DFT results

crystal  case  theory  remark  Fermi level position above the Si0.75Ge0.25 VBM where the stable charge state changes between +1 and 0 [eV]
Si dangling bond (backed by three Si) with added S near the interface of SiO2 on Si0.75Ge0.25(001) strained to Si  at a depth of 0.8 Å in the Si0.75Ge0.25 from interface 2  HSE06 hybrid DFT  one site in one model; a lower structure may be missing; the passivant also bonds to other atoms; the defect moves or rebonds away from this site; a nearby site is lower; this method missed its lab check  0.22